Relaxed structures from a DFT study of interstitial O near the interface of HfO2/SiO2 on Si0.75Ge0.25(001) strained to Si

They can include metastable forms and reference structures, such as a clean host or a free molecule. Learned potentials proposed many of the starting structures, and made any amorphous part.

A periodic cell (Ge22H4Hf33O131Si100, charge -2), relaxed in r2SCAN:
290
Lattice="10.8885 0 0 0 10.8885 0 1.0626 -0.3853 38.1647" pbc="T T T"
O 2.84 2.778 0.053
O 8.309 8.148 0.096
Si 4.048 3.873 0.224
Si 9.476 9.281 0.199
Si 1.599 1.758 0.336
Si 1.999 7.069 0.302
Si 4.066 9.398 0.276
Si 7.206 6.994 0.402
Si 7.503 1.812 0.495
Si 9.142 3.582 0.483
Ge 2.831 0.068 1.541
Si 0.242 8.151 1.498
Si 8.517 0.062 1.636
Si 5.675 2.786 1.604
Si 3.072 5.518 1.638
Ge 5.588 8.195 1.625
Ge 8.308 5.405 1.727
Ge 0.07 2.771 1.762
Si 4.294 1.391 2.938
Ge 1.56 4.226 2.998
Si 9.808 6.806 2.963
Si 1.518 9.536 2.967
Ge 7.02 9.627 2.969
Si 6.915 4.106 3.124
Si 4.335 6.82 3.108
Si 9.768 1.308 3.172
Ge 8.403 8.177 4.35
Si 5.613 0.058 4.371
Si 8.341 2.731 4.419
Ge 2.933 2.752 4.359
Si 0.204 5.526 4.433
Si 2.909 8.215 4.366
Si 0.258 -0.03 4.466
Si 5.65 5.485 4.505
Si 6.97 1.391 5.75
Si 1.584 1.385 5.8
Si 4.261 4.123 5.784
Si 9.728 4.116 5.769
Si 7.031 6.848 5.814
Si 1.563 6.877 5.757
Si 9.741 9.54 5.776
Si 4.279 9.569 5.763
Ge 8.352 0.029 7.131
Si 0.199 2.75 7.148
Si 2.962 0.064 7.163
Ge 5.607 2.735 7.152
Ge 2.909 5.504 7.155
Si 8.405 5.499 7.157
Si 5.648 8.212 7.155
Ge 11.068 8.172 7.178
Si 9.735 1.389 8.529
Si 1.534 4.126 8.524
Ge 7.006 4.146 8.53
Si 4.311 6.846 8.549
Si 6.999 9.558 8.544
Si 4.282 1.387 8.595
Si 9.705 6.824 8.595
Ge 1.573 9.595 8.551
Si 5.68 0.027 9.931
Si 11.034 0.024 9.924
Ge 8.362 2.73 9.947
Si 2.917 2.815 9.89
Si 5.64 5.495 9.932
Si 11.091 5.471 9.921
Si 8.35 8.227 9.937
Ge 2.958 8.201 9.971
Si 1.523 1.437 11.156
Si 9.738 4.127 11.274
Si 4.27 4.161 11.314
Si 1.535 6.821 11.315
Si 6.969 6.884 11.278
Si 4.388 9.559 11.324
Si 7.002 1.35 11.368
Si 9.676 9.583 11.372
Ge 2.942 0.121 12.5
Ge 11.017 2.664 12.619
Ge 8.363 5.521 12.625
Si 5.608 2.733 12.665
Si 3.016 5.627 12.682
Si 11.066 8.188 12.692
Si 8.377 0.077 12.826
Ge 5.642 8.141 12.821
Ge 1.618 4.125 13.823
Si 6.998 4.095 13.945
Si 1.621 9.616 13.872
Si 4.287 1.348 14.06
Si 9.728 6.829 14.12
Si 9.651 1.477 14.224
Si 4.323 6.761 14.316
Ge 7.056 9.577 14.3
Si 2.641 2.536 15.203
Si 11.015 5.221 15.241
Si 0.499 0.229 15.266
Si 3.265 8.712 15.273
Si 5.042 10.401 15.35
Si 8.556 3.378 15.58
Si 8.23 7.905 15.632
O 1.575 1.397 15.699
Si 6.458 5.436 15.785
O 10.096 3.996 15.852
O 6.885 7.021 15.879
H 0.904 5.906 16.305
O 7.798 4.694 16.455
O 3.056 3.304 16.584
O 8.13 2.218 16.702
O 11.206 10.279 16.694
H 5.257 -0.047 16.763
O 2.478 8.636 16.773
O 5.29 5.223 16.927
O 8.904 8.083 17.145
Si 1.296 9.363 17.618
Si 2.582 3.375 18.116
Si 7.849 2.675 18.216
O 10.08 5.916 18.186
O 1.056 3.945 18.261
Si 9.817 7.502 18.348
O 6.357 3.297 18.445
Si 5.322 4.538 18.366
O 11.237 8.274 18.371
O 9.201 3.467 18.74
O 2.682 1.898 18.757
O 3.783 4.227 18.831
Si 10.491 4.473 18.798
O 2.004 10.236 18.804
O 7.685 1.335 19.106
O 5.947 5.534 19.506
Si 2.072 0.72 19.643
O 9.06 7.722 19.819
O 11.441 1.196 20.029
O 6.712 10 20.165
Si 7.589 0.471 20.429
O 10.74 4.717 20.389
O 9.149 0.134 20.791
O 2.922 0.542 21.017
Si 6.393 5.112 20.995
Si 10.441 0.96 21.243
O 7.839 4.478 21.319
Si 9.225 7.936 21.41
Hf 6.026 8.712 21.451
O 5.292 4.077 21.633
O 6.379 6.58 21.72
O 7.051 1.193 21.774
O 10.365 8.907 21.847
O 3.269 5.702 21.853
Hf 9.749 4.41 21.975
O 10.086 2.354 22.087
O 4.173 8.174 22.086
O 7.864 8.484 22.23
O 2.829 3.101 22.339
O 9.355 6.521 22.267
O 1.572 7.647 22.338
Si 3.892 4.301 22.366
O 11.178 0.249 22.51
Si 3.033 7.129 22.555
O 5.461 10.184 22.729
Hf 3.119 0.986 22.918
O 11.304 4.767 23.328
Hf 0.731 9.191 23.317
Hf 7.599 6.558 23.495
O 2.634 9.905 23.461
Hf 6.589 0.803 23.654
O 4.89 1.875 23.715
O 1.619 1.777 23.954
O 3.857 4.522 24.033
O 6.478 4.935 24.009
Hf 10.461 1.5 24.12
O 8.873 4.814 24.146
O 8.428 1.924 24.165
O 3.362 7.139 24.231
O 5.901 7.544 24.237
Hf 4.477 9.134 24.283
Hf 1.856 3.788 24.355
O 11.482 7.786 24.85
Hf 10.442 5.991 24.897
O 10.651 10.559 24.901
O 8.74 7.404 24.955
O 6.233 10.103 25.051
O 3.728 0.287 25.249
Hf 7.522 3.547 25.181
Hf 5.053 5.864 25.162
O 11.001 3.027 25.437
O 1.386 5.436 25.648
O 6.58 1.628 25.684
Hf 4.538 2.149 25.849
O 2.724 2.976 26.094
O 5.602 3.959 26.13
Hf 2.174 7.272 26.186
O 3.73 8.723 26.198
O 6.707 6.233 26.505
O 3.772 5.971 26.688
O 8.616 9.728 26.683
O 9.8 5.955 26.778
Hf 8.309 7.545 26.94
Hf 6.832 10.611 26.901
O 1.466 0.731 27.028
O 1.298 9.08 27.042
Hf 10.536 10.374 26.953
O 8.009 3.713 27.078
Hf 3.042 10.433 27.065
O 9.933 1.404 27.206
Hf 0.952 2.671 27.326
O 4.705 0.88 27.522
O 6.504 8.789 27.72
Hf 6.519 4.875 28.06
O 1.959 6.866 28.247
O 9.988 7.911 28.18
O 7.273 1.098 28.347
O 10.398 3.872 28.37
Hf 8.886 2.453 28.539
O 2.238 3.761 28.499
O 4.901 3.667 28.665
Hf 3.399 5.43 28.67
O 8.036 6.13 28.719
Hf 9.967 5.816 28.907
O 5.236 6.366 29.021
O 2.782 9.679 29.042
O 10.626 10.295 29.043
Hf 0.845 8.473 29.143
Hf 5.598 1.846 29.352
O 0.929 1.828 29.519
Hf 5.772 8.303 29.544
O 7.304 3.425 29.565
O 5.418 10.461 29.828
O 3.73 1.474 30.058
O 11.072 6.9 30.279
O 9.282 1.841 30.439
Hf 2.361 2.935 30.368
O 7.39 8.181 30.523
O 2.904 5.082 30.557
Hf 10.902 0.452 30.749
Hf 3.615 10.333 30.686
O 9.54 4.628 30.895
O 4.414 8.442 31.055
O 0.92 9.324 31.054
O 5.851 2.471 31.397
Hf 7.928 3.206 31.552
O 1.951 0.819 31.765
O 1.053 3.648 31.82
Si 10.574 4.466 32.115
Si 7.713 8.37 32.093
O 3.499 3.342 32.238
O 7.072 4.896 32.22
Hf 11.165 7.832 32.303
O 9.881 0.06 32.443
O 2.392 7.177 32.42
O 9.171 7.804 32.359
O 7.465 9.915 32.475
Hf 2.509 5.147 32.626
Si 4.835 2.566 32.673
O 7.802 1.668 32.784
O 11.233 5.775 32.784
O 6.5 7.555 32.904
O 3.214 9.803 32.865
O 4.266 1.08 33.041
Si 8.408 0.212 33.086
O 4.724 5.908 33.097
Hf 4.054 7.915 33.117
Si 2.751 0.441 33.154
O 9.745 3.554 33.211
Si 6.374 5.902 33.24
O 5.445 3.291 34
O 11.193 8.701 34.082
O 1.924 0.751 34.467
O 2.439 5.166 34.585
O 7.187 5.807 34.649
O 8.255 0.035 34.707
Si 9.971 3.408 34.876
O 3.414 7.578 34.971
O 11.502 2.858 35.193
O 8.775 2.48 35.403
O 9.634 4.891 35.407
O 9.256 7.446 35.377
O 3.482 2.521 35.462
Si 5.109 2.778 35.532
Si 10.752 8.121 35.518
Si 1.951 1.939 35.585
Si 8.486 6.039 35.613
Si 2.435 6.42 35.606
Si 7.796 1.213 35.718
O 6.183 1.539 35.661
O 11.813 6.952 35.864
O 5.444 3.782 36.769
O 10.816 9.2 36.756
O 1.855 1.258 37.044
O 2.839 5.855 37.072
O 7.869 5.974 37.108
O 8.123 0.755 37.217
H 5.775 9.582 37.226
H 10.695 3.615 37.32
O 4.014 7.915 37.954

A periodic cell (Ge22H4Hf33O131Si100), relaxed in HSE06:
290
Lattice="10.8885 0 0 0 10.8885 0 1.0626 -0.3853 38.1647" pbc="T T T"
O 2.843 2.771 0.103
O 8.311 8.148 0.147
Si 4.05 3.862 0.229
Si 9.481 9.273 0.204
Si 1.601 1.749 0.34
Si 2.002 7.069 0.296
Si 4.066 9.4 0.274
Si 7.208 6.991 0.405
Si 7.502 1.805 0.499
Si 9.135 3.572 0.495
Ge 2.832 0.063 1.548
Si 0.246 8.144 1.5
Si 8.521 0.057 1.634
Si 5.677 2.781 1.612
Si 3.075 5.516 1.632
Ge 5.584 8.192 1.623
Ge 8.305 5.398 1.735
Ge 0.065 2.762 1.764
Si 4.296 1.385 2.937
Ge 1.556 4.228 2.985
Si 9.811 6.8 2.957
Si 1.516 9.531 2.965
Ge 7.016 9.628 2.959
Si 6.911 4.103 3.127
Si 4.333 6.817 3.102
Si 9.764 1.302 3.171
Ge 2.928 2.751 4.343
Ge 8.399 8.173 4.332
Si 5.613 0.055 4.365
Si 8.341 2.726 4.41
Si 0.202 5.52 4.425
Si 2.909 8.212 4.356
Si 0.258 -0.035 4.458
Si 5.647 5.486 4.498
Si 6.971 1.387 5.737
Si 1.563 6.872 5.74
Si 4.279 9.562 5.749
Si 1.582 1.383 5.785
Si 4.255 4.123 5.764
Si 9.729 4.108 5.756
Si 7.033 6.846 5.801
Si 9.737 9.536 5.756
Ge 8.355 0.025 7.114
Si 2.962 0.06 7.141
Si 0.198 2.743 7.133
Ge 5.605 2.738 7.125
Ge 2.904 5.499 7.138
Si 8.407 5.493 7.135
Si 5.649 8.209 7.14
Ge 11.065 8.169 7.154
Si 9.734 1.385 8.511
Si 1.529 4.121 8.506
Ge 7.004 4.144 8.506
Si 4.309 6.84 8.523
Ge 1.564 9.595 8.523
Si 7 9.555 8.522
Si 4.279 1.39 8.559
Si 9.707 6.821 8.566
Si 5.68 0.04 9.889
Si 11.03 0.02 9.908
Ge 8.356 2.727 9.925
Si 2.914 2.804 9.862
Si 5.64 5.494 9.908
Si 11.087 5.468 9.896
Ge 2.951 8.198 9.94
Si 8.354 8.22 9.906
Si 1.524 1.428 11.132
Si 9.725 4.133 11.245
Si 6.975 6.879 11.245
Si 6.995 1.348 11.341
Si 4.288 4.135 11.276
Si 1.522 6.835 11.285
Si 4.367 9.585 11.259
Si 9.679 9.565 11.341
Ge 2.939 0.12 12.493
Ge 11.026 2.685 12.583
Ge 8.357 5.524 12.624
Si 2.981 5.562 12.62
Si 5.592 2.703 12.665
Ge 5.695 8.222 12.749
Si 11.045 8.166 12.683
Si 8.355 0.052 12.781
Ge 1.613 4.113 13.829
Si 1.607 9.599 13.83
Si 6.952 4.11 13.923
Si 4.269 1.338 14.066
Si 9.669 1.444 14.122
Si 9.717 6.825 14.122
Si 4.177 6.969 14.081
Ge 7.06 9.589 14.311
Si 2.637 2.534 15.216
Si 11.02 5.23 15.232
Si 0.496 0.234 15.288
Si 3.249 8.789 15.337
Si 5.064 10.429 15.374
Si 8.547 3.458 15.648
Si 8.22 7.895 15.633
O 1.561 1.398 15.683
O 10.113 3.955 15.762
O 6.839 7.023 15.775
Si 6.527 5.429 15.852
H 0.887 5.891 16.319
O 7.888 4.781 16.486
O 3.034 3.306 16.583
O 8.148 2.254 16.69
O 11.189 10.272 16.679
H 5.286 -0.027 16.782
O 2.454 8.658 16.785
O 5.309 5.237 16.909
O 8.862 8.025 17.144
Si 1.262 9.375 17.651
Si 2.57 3.372 18.129
Si 7.858 2.656 18.239
O 10.085 5.899 18.191
O 1.053 3.953 18.26
O 11.201 8.268 18.339
O 6.371 3.31 18.359
Si 5.325 4.54 18.369
Si 9.791 7.477 18.369
O 2.67 1.892 18.745
O 9.212 3.454 18.716
O 3.788 4.228 18.799
Si 10.496 4.468 18.842
O 1.969 10.256 18.805
O 7.638 1.323 19.095
O 5.96 5.518 19.494
Si 2.064 0.734 19.672
O 9.046 7.718 19.817
O 11.441 1.214 20.047
O 6.702 9.989 20.155
Si 7.58 0.451 20.432
O 10.73 4.701 20.412
O 9.154 0.145 20.73
O 2.927 0.546 21.017
Si 6.396 5.123 21.005
Si 10.424 0.966 21.25
O 7.833 4.47 21.296
Si 9.217 7.936 21.416
Hf 6.016 8.724 21.477
O 5.283 4.101 21.624
O 6.389 6.596 21.703
O 7.064 1.166 21.778
O 10.371 8.893 21.828
O 3.261 5.711 21.856
Hf 9.728 4.408 22.016
O 10.065 2.354 22.086
O 4.168 8.176 22.058
O 7.867 8.495 22.231
O 2.847 3.106 22.345
O 9.332 6.518 22.252
O 1.575 7.658 22.337
Si 3.891 4.318 22.377
O 11.13 0.239 22.515
Si 3.034 7.141 22.555
O 5.444 10.197 22.746
Hf 3.129 0.993 22.933
O 11.291 4.761 23.338
Hf 0.727 9.19 23.319
Hf 7.596 6.583 23.512
O 2.628 9.913 23.456
Hf 6.589 0.806 23.674
O 4.889 1.877 23.729
O 1.609 1.782 23.925
O 3.853 4.544 24.032
O 6.483 4.957 24.008
Hf 10.459 1.501 24.133
O 8.869 4.821 24.134
O 8.423 1.935 24.169
O 3.368 7.162 24.226
O 5.896 7.561 24.229
Hf 4.466 9.151 24.304
Hf 1.855 3.79 24.365
O 11.483 7.784 24.849
Hf 10.441 5.991 24.912
O 10.653 10.566 24.908
O 8.747 7.399 24.964
O 6.235 10.118 25.061
Hf 7.512 3.558 25.191
Hf 5.055 5.871 25.168
O 3.724 0.286 25.251
O 11.012 3.022 25.441
O 1.389 5.441 25.644
O 6.581 1.638 25.683
Hf 4.544 2.145 25.866
O 2.726 2.968 26.082
O 5.597 3.962 26.116
Hf 2.175 7.274 26.193
O 3.724 8.733 26.204
O 6.711 6.229 26.504
O 3.771 5.982 26.689
O 8.622 9.726 26.693
O 9.8 5.955 26.787
Hf 6.842 10.607 26.918
O 1.467 0.73 27.033
Hf 8.315 7.54 26.958
O 1.297 9.081 27.05
Hf 10.541 10.384 26.965
O 7.998 3.713 27.085
Hf 3.034 10.432 27.085
O 9.939 1.411 27.216
Hf 0.951 2.668 27.341
O 4.703 0.872 27.52
O 6.514 8.791 27.73
Hf 6.523 4.88 28.071
O 1.961 6.863 28.247
O 9.99 7.896 28.192
O 7.269 1.103 28.348
O 10.397 3.871 28.376
Hf 8.884 2.456 28.55
O 2.249 3.749 28.501
O 4.916 3.656 28.655
Hf 3.397 5.426 28.672
O 8.038 6.136 28.72
Hf 9.969 5.816 28.92
O 5.233 6.365 29.022
O 2.785 9.679 29.049
O 10.633 10.288 29.043
Hf 0.847 8.471 29.149
Hf 5.603 1.846 29.367
O 0.931 1.827 29.531
O 7.308 3.424 29.578
Hf 5.779 8.302 29.559
O 5.415 10.453 29.82
O 3.74 1.473 30.069
O 11.077 6.898 30.284
O 9.276 1.832 30.44
Hf 2.364 2.932 30.377
O 7.393 8.189 30.539
O 2.905 5.069 30.554
Hf 3.621 10.334 30.694
Hf 10.902 0.446 30.754
O 9.552 4.612 30.92
O 4.426 8.449 31.067
O 0.913 9.32 31.055
O 5.863 2.458 31.412
Hf 7.937 3.202 31.566
O 1.957 0.81 31.771
O 1.07 3.648 31.835
Si 10.591 4.459 32.135
Si 7.726 8.374 32.105
O 3.516 3.347 32.236
O 7.082 4.886 32.247
Hf 11.171 7.826 32.307
O 9.889 0.061 32.449
O 2.408 7.176 32.428
O 9.182 7.808 32.366
O 7.477 9.915 32.494
Hf 2.525 5.15 32.627
Si 4.839 2.562 32.678
O 7.822 1.67 32.803
O 11.25 5.773 32.785
O 6.517 7.554 32.914
O 3.226 9.805 32.87
O 4.263 1.083 33.05
Si 8.421 0.212 33.096
O 4.742 5.917 33.111
Hf 4.068 7.917 33.125
Si 2.755 0.438 33.159
O 9.777 3.551 33.24
Si 6.39 5.905 33.252
O 5.44 3.279 34.013
O 11.2 8.686 34.096
O 1.93 0.753 34.473
O 2.449 5.172 34.589
O 8.271 0.033 34.719
O 7.2 5.813 34.664
Si 9.989 3.401 34.898
O 3.431 7.581 34.983
O 11.515 2.853 35.237
O 8.802 2.468 35.431
O 9.637 4.876 35.439
O 9.276 7.432 35.408
O 3.493 2.503 35.495
Si 5.117 2.761 35.538
Si 10.769 8.11 35.527
Si 1.962 1.927 35.597
Si 8.498 6.031 35.623
Si 2.453 6.424 35.604
Si 7.811 1.21 35.722
O 6.201 1.537 35.672
O 11.838 6.958 35.892
O 5.447 3.757 36.788
O 10.819 9.187 36.774
O 1.87 1.238 37.057
O 2.856 5.857 37.076
O 7.876 5.974 37.12
O 8.118 0.756 37.231
H 5.774 9.589 37.231
H 10.692 3.618 37.341
O 4.006 7.926 37.976

A periodic cell (Ge22H4Hf33O131Si100, charge -1, net moment 1 μB), relaxed in HSE06:
290
Lattice="10.8885 0 0 0 10.8885 0 1.0626 -0.3853 38.1647" pbc="T T T"
O 2.841 2.77 0.09
O 8.311 8.145 0.134
Si 4.048 3.861 0.235
Si 9.479 9.273 0.21
Si 1.601 1.748 0.346
Si 1.999 7.069 0.304
Si 4.063 9.398 0.283
Si 7.207 6.991 0.411
Si 7.499 1.805 0.508
Si 9.133 3.57 0.501
Si 0.244 8.145 1.507
Ge 2.83 0.062 1.556
Si 8.517 0.055 1.641
Si 5.673 2.78 1.619
Si 3.071 5.515 1.638
Ge 5.584 8.191 1.63
Ge 8.304 5.398 1.739
Ge 0.065 2.761 1.77
Si 4.294 1.385 2.946
Ge 1.555 4.225 2.995
Si 9.809 6.8 2.965
Si 1.514 9.53 2.974
Ge 7.016 9.625 2.97
Si 6.91 4.103 3.133
Si 4.331 6.815 3.109
Si 9.762 1.3 3.178
Ge 8.4 8.172 4.344
Si 5.612 0.054 4.373
Ge 2.928 2.749 4.354
Si 8.339 2.726 4.418
Si 0.201 5.52 4.433
Si 2.908 8.211 4.364
Si 0.255 -0.035 4.468
Si 5.646 5.484 4.507
Si 6.97 1.386 5.746
Si 1.562 6.871 5.75
Si 1.582 1.381 5.796
Si 4.256 4.12 5.776
Si 9.727 4.109 5.765
Si 7.031 6.845 5.811
Si 9.737 9.534 5.769
Si 4.278 9.562 5.759
Ge 8.353 0.025 7.124
Ge 5.604 2.734 7.139
Si 11.085 2.744 7.142
Ge 2.905 5.499 7.148
Si 8.405 5.494 7.147
Si 5.648 8.21 7.15
Si 2.961 0.06 7.152
Ge 11.066 8.167 7.167
Si 9.733 1.384 8.52
Si 1.528 4.122 8.515
Ge 7.004 4.141 8.518
Si 4.31 6.841 8.534
Ge 1.566 9.594 8.537
Si 6.998 9.556 8.535
Si 4.278 1.387 8.577
Si 9.704 6.822 8.581
Si 5.68 0.037 9.909
Si 11.031 0.02 9.912
Ge 8.357 2.725 9.935
Si 2.913 2.807 9.873
Si 5.64 5.493 9.914
Si 11.083 5.465 9.906
Si 8.353 8.225 9.92
Ge 2.955 8.198 9.95
Si 1.521 1.431 11.141
Si 4.282 4.142 11.287
Si 9.73 4.125 11.26
Si 1.524 6.827 11.291
Si 6.977 6.875 11.254
Si 4.379 9.572 11.285
Si 6.999 1.348 11.36
Si 9.677 9.575 11.356
Ge 2.941 0.118 12.486
Ge 11.015 2.662 12.594
Ge 8.357 5.517 12.619
Si 2.988 5.584 12.628
Si 5.601 2.722 12.665
Si 11.057 8.176 12.68
Si 8.373 0.067 12.804
Ge 5.681 8.189 12.766
Ge 1.612 4.113 13.81
Si 1.603 9.616 13.845
Si 6.976 4.101 13.943
Si 4.277 1.341 14.051
Si 9.723 6.824 14.108
Si 9.644 1.476 14.186
Si 4.218 6.898 14.154
Ge 7.06 9.578 14.298
Si 2.636 2.53 15.196
Si 11.014 5.219 15.22
Si 0.488 0.236 15.257
Si 3.246 8.77 15.292
Si 5.053 10.414 15.348
Si 8.572 3.362 15.581
Si 8.227 7.892 15.621
O 1.567 1.394 15.675
O 10.114 3.962 15.783
Si 6.553 5.396 15.846
O 6.875 6.994 15.814
H 0.888 5.895 16.297
O 7.877 4.688 16.488
O 3.039 3.303 16.57
O 8.145 2.206 16.693
O 11.195 10.28 16.671
H 5.271 -0.042 16.759
O 2.468 8.658 16.77
O 5.319 5.229 16.904
O 8.88 8.048 17.136
Si 1.276 9.379 17.618
Si 2.572 3.378 18.107
Si 7.857 2.669 18.21
O 10.087 5.913 18.188
O 1.055 3.958 18.253
Si 9.807 7.494 18.349
O 11.219 8.278 18.34
O 6.362 3.3 18.387
Si 5.325 4.536 18.354
O 2.668 1.904 18.744
O 9.209 3.462 18.718
O 3.785 4.232 18.793
Si 10.492 4.472 18.812
O 1.979 10.255 18.793
O 7.661 1.345 19.105
O 5.951 5.519 19.492
Si 2.061 0.734 19.645
O 9.064 7.729 19.812
O 11.436 1.207 20.035
O 6.704 10.005 20.157
Si 7.582 0.47 20.427
O 10.728 4.703 20.394
O 9.148 0.144 20.76
O 2.919 0.554 21.004
Si 6.388 5.121 20.994
Si 10.429 0.967 21.243
O 7.828 4.483 21.313
Si 9.221 7.938 21.408
Hf 6.019 8.723 21.454
O 5.28 4.098 21.627
O 6.373 6.592 21.703
O 7.055 1.181 21.777
O 3.26 5.718 21.856
O 10.359 8.901 21.853
Hf 9.734 4.413 21.988
O 10.072 2.355 22.085
O 4.172 8.184 22.077
O 7.861 8.484 22.218
O 2.835 3.116 22.342
O 9.341 6.521 22.252
O 1.577 7.667 22.337
Si 3.887 4.322 22.371
O 11.153 0.249 22.509
Si 3.034 7.146 22.556
O 5.462 10.186 22.74
Hf 3.113 1 22.909
O 11.287 4.764 23.334
Hf 0.73 9.2 23.32
Hf 7.592 6.572 23.494
O 2.635 9.923 23.456
Hf 6.585 0.809 23.661
O 4.876 1.868 23.72
O 1.611 1.79 23.93
O 3.851 4.543 24.031
O 6.478 4.951 24.012
Hf 10.459 1.509 24.12
O 8.865 4.823 24.137
O 8.422 1.935 24.17
O 3.363 7.16 24.229
O 5.896 7.552 24.236
Hf 4.473 9.148 24.293
Hf 1.852 3.797 24.36
O 11.48 7.793 24.849
Hf 10.435 5.998 24.899
O 10.654 10.575 24.905
O 8.737 7.398 24.955
O 6.233 10.119 25.058
Hf 7.513 3.559 25.188
Hf 5.053 5.87 25.169
O 3.723 0.287 25.265
O 11.009 3.024 25.439
O 1.382 5.446 25.639
O 6.574 1.641 25.675
Hf 4.537 2.144 25.856
O 2.722 2.975 26.082
O 5.596 3.963 26.123
Hf 2.172 7.278 26.189
O 3.721 8.733 26.2
O 6.705 6.234 26.51
O 3.766 5.982 26.689
O 8.623 9.728 26.688
O 9.796 5.961 26.779
Hf 8.312 7.541 26.947
Hf 6.844 10.613 26.909
O 1.468 0.733 27.037
O 1.297 9.085 27.05
Hf 10.542 10.388 26.959
O 7.997 3.715 27.085
Hf 3.037 10.433 27.083
O 9.939 1.414 27.219
Hf 0.95 2.672 27.335
O 4.702 0.883 27.523
O 6.51 8.802 27.729
Hf 6.52 4.881 28.069
O 1.957 6.867 28.245
O 9.988 7.9 28.188
O 7.268 1.108 28.344
O 10.396 3.876 28.373
Hf 8.883 2.461 28.548
O 2.244 3.754 28.5
O 4.912 3.665 28.665
Hf 3.395 5.431 28.671
O 8.037 6.136 28.718
Hf 9.968 5.822 28.913
O 5.229 6.372 29.022
O 10.631 10.291 29.041
Hf 0.844 8.474 29.147
O 2.785 9.679 29.053
Hf 5.6 1.849 29.364
O 0.929 1.832 29.533
O 7.306 3.425 29.578
Hf 5.776 8.309 29.556
O 5.414 10.461 29.824
O 3.736 1.478 30.069
O 11.073 6.901 30.281
O 9.274 1.834 30.439
Hf 2.363 2.937 30.375
O 7.39 8.193 30.537
O 2.9 5.073 30.553
Hf 3.62 10.339 30.696
Hf 10.899 0.449 30.752
O 9.55 4.613 30.92
O 4.427 8.455 31.068
O 0.907 9.323 31.055
O 5.86 2.462 31.411
Hf 7.934 3.204 31.565
O 1.954 0.81 31.771
O 1.068 3.65 31.835
Si 10.588 4.459 32.135
Si 7.723 8.376 32.103
O 3.514 3.351 32.234
O 7.08 4.89 32.245
Hf 11.169 7.828 32.309
O 9.887 0.065 32.448
O 2.406 7.179 32.426
O 9.18 7.809 32.361
O 7.477 9.917 32.494
Hf 2.522 5.152 32.629
Si 4.837 2.564 32.679
O 7.819 1.67 32.798
O 11.248 5.775 32.782
O 6.516 7.556 32.914
O 3.222 9.807 32.871
O 4.26 1.084 33.044
Si 8.419 0.215 33.097
O 4.742 5.92 33.109
Hf 4.066 7.919 33.127
Si 2.751 0.44 33.16
O 9.774 3.553 33.24
Si 6.389 5.907 33.253
O 5.437 3.281 34.013
O 11.193 8.69 34.094
O 1.926 0.754 34.472
O 2.451 5.177 34.588
O 8.268 0.037 34.718
O 7.198 5.815 34.663
Si 9.987 3.403 34.901
O 3.429 7.583 34.98
O 11.514 2.854 35.232
O 8.797 2.47 35.425
O 9.634 4.879 35.436
O 9.272 7.434 35.401
O 3.491 2.504 35.487
Si 5.114 2.763 35.542
Si 10.764 8.113 35.53
Si 1.96 1.928 35.601
Si 8.495 6.034 35.628
Si 2.451 6.427 35.608
Si 7.809 1.211 35.727
O 6.198 1.537 35.667
O 11.833 6.957 35.88
O 5.446 3.758 36.788
O 10.819 9.187 36.774
O 1.87 1.237 37.057
O 2.85 5.861 37.077
O 7.872 5.976 37.121
O 8.118 0.76 37.231
H 5.769 9.586 37.236
H 10.682 3.606 37.339
O 4.005 7.923 37.974
